{"compound": "C4GaNSi4", "space_group": "R3m", "method": "r2SCAN meta-GGA", "r2SCAN electronic dielectric constant": 6.32}